Calculated properties

Task: estimate the HSE06 result for a Ti dopant on a Si site (Ti_Si) in 4H-SiC (P6_3mc) (in its lowest form at each charge) (remark: not checked against measurements).
Answer: formation energy change ΔE_form at the VBM for defect charge -1 and a -1.5% hydrostatic change in cell volume 164 meV, formation energy change ΔE_form at the VBM for defect charge -1 and a +1.5% hydrostatic change in cell volume -162 meV, E_form(ε_biax = +2%) − E_form(ε_biax = 0), (001) plane, q = -1, EF = EV -582 meV, formation energy at -1% strain under [100] uniaxial stress relative to the unstrained crystal, charge state -1, energetically most favourable orientation, Fermi level at the valence band maximum 6 meV and formation energy at +1% strain under [100] uniaxial stress relative to the unstrained crystal, charge state -1, energetically most favourable orientation, Fermi level at the valence band maximum -148 meV

Task: estimate the PBEsol result for a vanadium dopant on an Al site in B2 AlNi (Pm-3m) (remark: not checked against measurements).
Answer: ΔE^f (hydrostatic, ΔV/V0 = -1.5%) 11 meV, ΔE^f (hydrostatic, ΔV/V0 = +1.5%) -9 meV, strain-induced change in formation energy, (001) biaxial strain of -2% 4 meV, strain-induced change in formation energy, (001) biaxial strain of +2% -11 meV, ΔEf at -1% strain under uniaxial stress along [100] 1 meV and ΔEf at +1% strain under uniaxial stress along [100] -2 meV

Task: estimate the HSE06 result for P on Ga's site in wurtzite GaN (P63mc) (in its lowest form at each charge) (remark: not checked against measurements).
Answer: formation energy change ΔE_form at the VBM for defect charge +2 and a -1.5% hydrostatic change in cell volume -100 meV, formation energy change ΔE_form at the VBM for defect charge +2 and a +1.5% hydrostatic change in cell volume 96 meV, E_form(ε_biax = -2%) − E_form(ε_biax = 0), (001) plane, q = +2, EF = EV -84 meV, E_form(ε_biax = +2%) − E_form(ε_biax = 0), (001) plane, q = +2, EF = EV 340 meV, ΔE^f (q = +2, EF = Ev, σ ∥ [100], ε = -1%) 61 meV and ΔE^f (q = +2, EF = Ev, σ ∥ [100], ε = +1%) 85 meV

Q: What does RPBE give for Mo on Co's site in hcp Co (P63/mmc) (remark: this method missed its lab check)?
A: The ΔE^f (hydrostatic, ΔV/V0 = -1.5%) is 66 meV, the ΔE^f (hydrostatic, ΔV/V0 = +1.5%) is -64 meV, the strain-induced change in formation energy, (001) biaxial strain of -2% is 165 meV, the strain-induced change in formation energy, (001) biaxial strain of +2% is -154 meV, the ΔEf at -1% strain under uniaxial stress along [100] is 24 meV and the ΔEf at +1% strain under uniaxial stress along [100] is -21 meV.

Task: estimate the HSE06 result for a F dopant on an O site complexed with a Ti dopant on a Hf site (F_O–Ti_Hf) in monoclinic HfO2 (P2_1/c) (in its lowest form at each charge) (remark: the supercell may bias an open shell's anisotropy; not checked against measurements).
Answer: change in defect formation energy at -1.5% volumetric strain under hydrostatic deformation, charge state 0 -35 meV, change in defect formation energy at +1.5% volumetric strain under hydrostatic deformation, charge state 0 37 meV, formation enthalpy change of the defect in charge state 0 with -2% equibiaxial strain in the (001) plane -93 meV, formation enthalpy change of the defect in charge state 0 with +2% equibiaxial strain in the (001) plane 49 meV, formation energy relative to the unstrained crystal at -1% strain under [100] uniaxial stress, defect charge 0 1 meV and formation energy relative to the unstrained crystal at +1% strain under [100] uniaxial stress, defect charge 0 -2 meV

Task: estimate the HSE06 result for an O vacancy (V_O) in θ-Al2O3 (C2/m) (in its lowest form at each charge) (remark: the supercell may bias an open shell's anisotropy; not checked against measurements).
Answer: formation energy change ΔE_form at the VBM for defect charge -1 and a -1.5% hydrostatic change in cell volume 17 meV, formation energy change ΔE_form at the VBM for defect charge -1 and a +1.5% hydrostatic change in cell volume -25 meV, E_form(ε_biax = -2%) − E_form(ε_biax = 0), (001) plane, q = -1, EF = EV -66 meV, ΔE^f (q = -1, EF = Ev, σ ∥ [100], ε = -1%) 16 meV and ΔE^f (q = -1, EF = Ev, σ ∥ [100], ε = +1%) -19 meV

Q: What does HSE06 give for a P dopant on a Si site complexed with a native O interstitial (P_Si–O_i) in quartz (SiO2) (P3_221) (in its lowest form at each charge) (remark: not checked against measurements)?
A: The formation energy change ΔE_form at the VBM for defect charge +1 and a -1.5% hydrostatic change in cell volume is 16 meV, the formation energy change ΔE_form at the VBM for defect charge +1 and a +1.5% hydrostatic change in cell volume is -8 meV, the E_form(ε_biax = -2%) − E_form(ε_biax = 0), (001) plane, q = +1, EF = EV is -24 meV, the E_form(ε_biax = +2%) − E_form(ε_biax = 0), (001) plane, q = +1, EF = EV is 58 meV, the formation energy at -1% strain under [100] uniaxial stress relative to the unstrained crystal, charge state +1, energetically most favourable orientation, Fermi level at the valence band maximum is -13 meV and the formation energy at +1% strain under [100] uniaxial stress relative to the unstrained crystal, charge state +1, energetically most favourable orientation, Fermi level at the valence band maximum is 14 meV.

Task: estimate the HSE06 result for a Si vacancy complexed with H in an interstitial position (V_Si–H_i) in zinc-blende SiGe (an ordered alloy, in its lowest form at each charge) (remark: not checked against measurements).
Answer: formation energy change ΔE_form at the VBM for defect charge +1 and a -1.5% hydrostatic change in cell volume -29 meV, formation energy change ΔE_form at the VBM for defect charge +1 and a +1.5% hydrostatic change in cell volume 10 meV and formation energy at +1% strain under [110] uniaxial stress relative to the unstrained crystal, charge state +1, energetically most favourable orientation, Fermi level at the valence band maximum -8 meV

Q: What does PBEsol give for a Hf dopant on a Cu site (Hf_Cu) in khatyrkite (Al2Cu) (remark: not checked against measurements)?
A: The ΔE^f (hydrostatic, ΔV/V0 = -1.5%) is 200 meV, the ΔE^f (hydrostatic, ΔV/V0 = +1.5%) is -193 meV, the strain-induced change in formation energy, (001) biaxial strain of -2% is 310 meV, the strain-induced change in formation energy, (001) biaxial strain of +2% is -261 meV, the ΔEf at -1% strain under uniaxial stress along [100] is 43 meV and the ΔEf at +1% strain under uniaxial stress along [100] is -46 meV.

Task: estimate the HSE06 result for a Pd dopant on a Ga site (Pd_Ga) in beta-Ga2O3 (in its lowest form at each charge) (remark: the supercell may bias an open shell's anisotropy; not checked against measurements).
Answer: formation energy change ΔE_form at the VBM for defect charge -1 and a -1.5% hydrostatic change in cell volume 153 meV, formation energy change ΔE_form at the VBM for defect charge -1 and a +1.5% hydrostatic change in cell volume -152 meV, E_form(ε_biax = -2%) − E_form(ε_biax = 0), (001) plane, q = -1, EF = EV 293 meV, E_form(ε_biax = +2%) − E_form(ε_biax = 0), (001) plane, q = -1, EF = EV -427 meV, ΔE^f (q = -1, EF = Ev, σ ∥ [100], ε = -1%) 34 meV and ΔE^f (q = -1, EF = Ev, σ ∥ [100], ε = +1%) -37 meV

Q: What does HSE06 give for Zn on the Ga site complexed with an O vacancy (Zn_Ga–V_O) in ZnGaInO4 (P2/m) (with its cations ordered, in its lowest form at each charge) (remark: not checked against measurements)?
A: The formation energy change ΔE_form at the VBM for defect charge +1 and a -1.5% hydrostatic change in cell volume is 69 meV, the formation energy change ΔE_form at the VBM for defect charge +1 and a +1.5% hydrostatic change in cell volume is -75 meV, the E_form(ε_biax = -2%) − E_form(ε_biax = 0), (001) plane, q = +1, EF = EV is 164 meV, the E_form(ε_biax = +2%) − E_form(ε_biax = 0), (001) plane, q = +1, EF = EV is -166 meV, the ΔE^f (q = +1, EF = Ev, σ ∥ [100], ε = -1%) is 46 meV and the ΔE^f (q = +1, EF = Ev, σ ∥ [100], ε = +1%) is -50 meV.

Task: estimate the HSE06 result for substitutional Ga complexed with substitutional Zn (Ga_Si–Zn_Si) in diamond cubic Si (in its lowest form at each charge).
Answer: change in defect formation energy at -1.5% volumetric strain under hydrostatic deformation, charge state 0 80 meV, change in defect formation energy at +1.5% volumetric strain under hydrostatic deformation, charge state 0 -85 meV, formation energy relative to the unstrained crystal at -2% biaxial strain in the (001) plane, most stable orientation, defect charge 0 -8 meV, formation energy relative to the unstrained crystal at +2% biaxial strain in the (001) plane, most stable orientation, defect charge 0 -233 meV, change in defect formation energy at -1% strain under uniaxial stress along [110] for charge state 0, most favorable orientation -25 meV and change in defect formation energy at +1% strain under uniaxial stress along [110] for charge state 0, most favorable orientation -105 meV